DFT results

Within RPBE//rev-vdW-DF2, the reaction Mo(C2H5)Cp2Cl* → MoCp2Cl* + C2H5* on Mo(110) (remark: a lower path, on which other bonds change too, may exist) is found to have an activation energy from the adsorbed reactant of 0.92 eV.

the reaction Ti(N(CH3)2)3(Cp)* → Ti(cyclo[CCHCHCHCH])(N(CH3)2)3* + H* on N/Ti-terminated TiN(100) was studied in RPBE//rev-vdW-DF2 (remark: the reactant is unbound in this method, so this means little), where its activation energy from the adsorbed reactant equals 2.01 eV.

Within RPBE//rev-vdW-DF2, *CH3C(CH2)OH → *CH2C(CH2)OH + *H over Cu(111) (remark: the reactant is unbound in this method, so this means little) is found to have an activation energy from the adsorbed reactant of 1.44 eV.

Within rev-vdW-DF2, the reaction SiH2Br2* → SiH2Br* + Br* on W(110) (remark: this method missed its lab check; it probably has a faster way to split; further bonds break past the saddle) is found to have an activation energy from the adsorbed reactant of 0.13 eV and a transition-state level on the energy profile, with the gas-phase reactant as zero of -2.75 eV.

the elementary step CH3C(CH3)NH* + * → CH3C(CH3)N* + H* on Mo3Si(110) with Si termination was studied in rev-vdW-DF2 (remark: this method missed its lab check), where its activation energy from the adsorbed reactant equals 1.15 eV and its transition-state level on the energy profile, with the gas-phase reactant as zero equals -0.24 eV.

Within rev-vdW-DF2, cyclo[CH(CH2CH3)CH2CH2CH2CH2CH2]* → cyclo[C(CH2CH3)CH2CH2CH2CH2CH2]* + H* on Ru(10-15) (remark: this method missed its lab check) is found to have an activation energy from the adsorbed reactant of 0.61 eV and a transition-state level on the energy profile, with the gas-phase reactant as zero of -0.54 eV.

Within RPBE//rev-vdW-DF2, the reaction Al(hfac)I* → Al(hfac)* + I* on Al-terminated θ-CuAl2(001) (hfac: hexafluoroacetylacetonate) (remark: the top lies below the separated reactants or products) is found to have an activation energy from the adsorbed reactant of 0.62 eV.

the elementary step SiH2Cl* + * → SiHCl* + H* on Mo5Si3(110) with Si termination was studied in optB88-vdW//rev-vdW-DF2 (remark: the same calculation in rev-vdW-DF2 missed its lab check), where its activation energy from the adsorbed reactant equals 0.76 eV.

the reaction CH3C(CH2)CH2* → CH3C(CH)CH2* + H* on Al/Ir-terminated IrAl(110) was studied in RPBE//rev-vdW-DF2, where its activation energy from the adsorbed reactant equals 0.66 eV.

Cl abstraction from SiClN(C(CH3)(NCH3))(CH3)* by the Si-terminated CoSi2(111) surface to give SiN(C(CH3)(NCH3))(CH3)* and Cl* was studied in rev-vdW-DF2 (remark: this method missed its lab check), where its activation energy from the adsorbed reactant equals 1.28 eV.

Within rev-vdW-DF2, the reaction CH3NH2* → CH2NH2* + H* on Si-terminated C49-TiSi2(021) (axes a < c < b) (remark: this method missed its lab check) is found to have an activation energy from the adsorbed reactant of 1.15 eV and a transition-state level on the energy profile, with the gas-phase reactant as zero of 0.15 eV.

Within r²SCAN+rVV10//rev-vdW-DF2, the reaction Ta(N(CH3)2)(NH)* → Ta(N(CH3)2)N* + H* on N-terminated ε-TaN(10-11) (remark: the same calculation in rev-vdW-DF2 missed its lab check) is found to have an activation energy from the adsorbed reactant of 0.75 eV.